Computed values

Within DFT-r2SCAN, Al2NP in R-3m is found to have a lattice constant a of 3.153 Å and a lattice constant c of 16.44 Å.

Within MACE-MPA-0 (machine-learned potential), the (010) face of TiIrO4 in P21/c (9.7 Å film) is found to have a surface energy of 1.1 J/m².

Within DFT-PBE, neutral antisite vanadium on the Bi sublattice (site 2 of 2) in Bi2VAsO8 in C2 (24-atom cell) is found to have a mean outward shift of the defect site's first shell of neighbours of -0.047 Å and a largest shift of a host atom of 0.188 Å.

CSi2 in Cm was studied in DFT-PBEsol, where its shear modulus (Hill average) equals 89.45 GPa, its Young's modulus (Hill average) equals 221.9 GPa, its Poisson's ratio (Hill average) equals 0.240, its longitudinal speed of sound in a polycrystal equals 9.612 km/s, its transverse speed of sound in a polycrystal equals 5.619 km/s and its elastic Debye temperature equals 782.6 K.

The (11-20) face of LaAgO2 in P63/mmc (9.6 Å film) was studied in PBE+D3(BJ) (remark: doubtful: it includes the strain energy of another functional's geometry), where its surface energy equals 1.0 J/m².

The (11-20) surface of Ca2PI in R-3m (4.3 Å film) was studied in DFT (LDA) (remark: doubtful: it includes the strain energy of another functional's geometry), where its surface energy equals 0.7 J/m².

LuSc3Au4Sn4 in P-43m was studied in r2SCAN+rVV10, where its bulk modulus equals 103 GPa.

The (11-20) face of ordered Na1.5Li1.5Sb in P3m1 (12.7 Å film) was studied in DFT-PBE, where its electron affinity equals 2.8 eV.